First-principles data

According to LAK, N_O in orthorhombic Hf0.5Zr0.5O2 between TiN(111) electrodes with 5.6 extra O per nm² (site coordinated to 3 Ti and 1 Zr, 1.3 Å from the electrode's surface plane at interface 2, 6.3×10¹³ cm⁻²) (remark: one site in one model) has a defect-induced gain in Bader electrons of the electrode of -0.36 and a Bader charge of the N atom of -1.79 e.
At the PBE0-D3(BJ)//ωB97X-D3(BJ) level, gaseous SiFCl2I (name: dichlorofluoroiodosilane) shows a vertical ionization energy of 10.19 eV and a first adiabatic ionization energy of 9.85 eV.
According to r2SCAN+rVV10, the reaction O-H* + SiMe(OMe)3 → O-SiMe(OMe)2* + MeOH (first ligand exchange) on α-cristobalite SiO2(101) with single silanols (one OH per surface Si) at 4.9 per nm² (1.63 nm² supercell) has a length of the newly formed Si-O bond in the product of 1.63 Å and a length of the newly formed H-O bond in the product of 0.96 Å.
According to rev-vdW-DF2, Ti(CH3)Cp2 adsorbed on Si-terminated C49-TiSi2(021) (axes a < c < b) (remark: some starts fell apart, so it may be short-lived) has a shortest C–Si bond length between adsorbate and surface of 1.94 Å, a shortest C–Ti bond length between adsorbate and surface of 2.67 Å, a shortest H–Ti bond length between adsorbate and surface of 2.11 Å, a longest Ti-C bond length in the adsorbate of 2.51 Å and a d_max(C-C) within the adsorbate of 1.43 Å.
According to r2SCAN+rVV10, the band of the O-H stretch of OH bonded to three Al (7 modes per cell) on chlorinated α-Al2O3(0001), with 5.1 terminal Cl and 5.1 bridging OH per nm² (1.4 nm² surface cell) has a mean internuclear distance r of the bonds taking part in the stretch of 0.975 Å and a Cartesian interatomic force constant along the bond of 43.8 eV/Å².
At the HSE06 level, the Σ21 (4-21)[11-2] symmetric tilt grain boundary in diamond-cubic Si (remark: not checked against measurements) shows a grain boundary formation energy of 0.754 J/m².
According to PBEsol ΔSCF on r2SCAN+rVV10 geometries, an Al atom (bonded to O and 2 C, and to 2 O of the surface) of intact adsorbed AlMe2(OiPr) on hydroxylated monoclinic HfO2 (-111) facet with 2.3 terminal OH and 2.3 μ-OH groups per nm² (θ = 0.76 nm⁻²) (remark: not checked against measurements) has an Al 2p3/2 core-electron binding energy shift (ΔCEBE) from Al attached to O and 2 C in gaseous (CH3)2AlOCH(CH3)2 of -1.25 eV.
At the r2SCAN level, a Zn atom (bonded to 4 O; 2.53 Å from the defect) at an O vacancy holding two H (charge +2; as one H on metal and a hydroxyl; the missing O was bonded to 2 In and 1 Ga; nearest metals Ga at 1.8 Å, In at 2.1 Å, In at 3.0 Å, Ga at 3.7 Å and Ga at 3.7 Å) in amorphous InGaZnO4 (remark: not checked against measurements; a learned potential made the glass; without the cell's charged background, about 0.2 eV higher per unit of positive charge; with the core hole its sign may differ) shows an initial-state ΔBE(Zn 1s) vs. the Zn mean in the defect-free film of 0.06 eV and an initial-state chemical shift of the Zn 1s XPS binding energy from the same atom's defect-free value of 0.54 eV.
At the r2SCAN+rVV10 level, one H2O molecule on free-standing monolayer h-BN with a triangular nine-atom hole (six B and three N) whose 9 rim atoms each carry one H (at the transition state for permeation) (remark: the top lies outside the opening, and another way may avoid it) shows a frozen-sheet ν̃_harm of the highest guest mode of 3896 cm⁻¹, a 2nd highest harmonic vibrational frequency of the guest (sheet fixed) of 3791 cm⁻¹, a 3rd highest harmonic wavenumber of the guest with the sheet frozen of 1625 cm⁻¹, a harmonic wavenumber of guest mode 4 in descending order of frequency (sheet held fixed) of 222 cm⁻¹, a harmonic wavenumber of guest mode 5 in descending order of frequency (sheet held fixed) of 178 cm⁻¹ and a harmonic wavenumber of guest mode 6 in descending order of frequency (sheet held fixed) of 106 cm⁻¹.
According to r2SCAN, the H_{i}-V_{Ga} associate in GaN (gallium mononitride) (charge -1, C1 but nearly Cs symmetry, local vibrational mode: the 4th highest of 4, mostly of atoms other than the defect's H, in a phonon gap) (remark: its lab check passed, but had no case like this) has a harmonic wavenumber ν̃ of 470 cm⁻¹, an ω_harm (defect H → D) of 459 cm⁻¹ and a harmonic vibrational frequency with one ¹⁴N atom 1.03 Å from the defect's H replaced by ¹⁵N of 459 cm⁻¹.
At the harmonic transition-state theory on r2SCAN+rVV10//rev-vdW-DF2 level, the reaction Ru(chd)(CO)3* → Ru(chd)(CO)2* + CO* on Ru(0001) precovered with 5.0 O per nm² (1.59 nm² cell, chd: 1,3-cyclohexadiene) (remark: the same calculation in rev-vdW-DF2 missed its lab check on clean surfaces' barriers; may be too fast, as any rise to the separated fragments isn't counted) shows a log10 of the forward rate coefficient in s⁻¹ at 200 °C of 10.0, a log10 of the forward rate coefficient in s⁻¹ at 300 °C of 10.6, a log10 of the forward rate coefficient in s⁻¹ at 400 °C of 11.0 and a log10 of the reactive uptake coefficient at 300 °C, excluding site blocking by the layer of 0.0.
At the optB88-vdW//rev-vdW-DF2 level, NHNH* dissociation to 2 NH* on Mo(110) (remark: not checked against measurements) shows a reaction energy at infinite separation of the adsorbed species of -2.48 eV.
According to r2SCAN+rVV10, the etch step (*Ge)(*GeH)(*Si)Si(OH) + H2O(g) → (*Ge)(*GeH)Si(OH)2 + *SiH (H2O breaking the Si-Si back bond) on Si0.5Ge0.5(100) with Si–OH and Ge–H on every dimer, alternating between the two sides of the row (central Si, starting bonds to O/Si/Ge/Ge = 1.66/2.36/2.40/2.47 Å, dissociation of the 2.36 Å bond, 1.22 nm² per cell) (remark: one random arrangement of the alloy) has a Si-O distance at the transition state (a bond that the reaction forms) of 1.84 Å, a Si-H distance at the transition state (a bond that the reaction forms) of 2.13 Å, a scissile O–H bond length in the transition structure of 1.03 Å and a TS bond distance of the Si–Si bond cleaved in the reaction of 3.11 Å.
According to r2SCAN with a full core hole, an O atom (neighbours Ga at 1.85 Å (which has 4 O), In at 2.19 Å (6 O), In at 2.28 Å (6 O), In at 2.36 Å (6 O)) in amorphous mixed oxide of indium, gallium and zinc in the atomic proportions 3:1:2 (pristine, quenched model 3, 1 eV broadening, energies calibrated against the measured ZnO peak) (remark: such values missed their lab check; a learned potential made the glass) has an O K-edge absorption onset at a cross section of 0.25 Mb of 532.00 eV, a centre of gravity of the oxygen K-edge X-ray absorption spectrum over 528–548 eV of 538.42 eV, an energy of the 1st of 3 peaks in the oxygen K-edge X-ray absorption spectrum of 533.7 eV, an O K-edge absorption peak energy (2nd of 3 peaks) of 537.2 eV and a hν at O K-edge XAS peak 3 of 3 of 540.3 eV.
At the rev-vdW-DF2 level, *CH2C(O)CHCHCHCH + *O → *CH2C(O)CHCCHCH + *OH on Rh(111) shows a r(C···H) of the scissile bond in the transition structure of 1.50 Å, a length of the forming H-O bond in the transition state of 1.25 Å, a magnitude of the imaginary vibrational wavenumber at the saddle point, slab kept rigid of 1708 cm⁻¹, a net Bader charge of the adsorbate at the transition state of -1.33 e and a ZPE correction to Ea,fwd of -0.19 eV.
At the LDA level, tetragonal (P42/nmc) ZrO2 with Ge on 3.12% of the cation sites and Ti on 3.12% of the cation sites (stress-free, one quasi-random Zr30GeTiO64 cell) (remark: not checked against measurements; the cell is held, and may deform if free) shows a direction-averaged optical permittivity of 5.60.